Calculated properties

Task: estimate the LAK on r2SCAN geometries result for the 24 Ga atoms in InGaZnO<sub>4</sub> in the amorphous phase (undefected host, quenched structure no. 1) (remark: such values missed their lab check; a learned potential made the glass).
Answer: mean size of the quadrupole coupling C_Q of ⁷¹Ga (over all) 15.8 MHz, mean size of the quadrupole coupling C_Q of ⁷¹Ga (over the 19 bonded to 4 O) 15.0 MHz and mean size of the quadrupole coupling C_Q of ⁷¹Ga (over the 5 bonded to 5 O) 18.8 MHz